Computed values

AlNi₇As₂ (space group I4/mmm)
functional: r²SCAN
rigidity modulus: 72 GPa
E: 190 GPa

Fe₇Sc₃B₂ (space group P6₃/mmc)
functional: r²SCAN
rigidity modulus: 89 GPa
E: 222 GPa

Zn₄RbAs₃ (space group P4/mmm)
functional: r²SCAN
rigidity modulus: 22 GPa
E: 54.4 GPa

double perovskite NbLuBa₂O₆
functional: r²SCAN
rigidity modulus: 94 GPa
E: 234 GPa